{"compound": "LuAgTe2", "space_group": "P-421m", "system": "(100) surface, 13.7 Å film", "method": "HISS", "electron affinity [eV]": 4.4}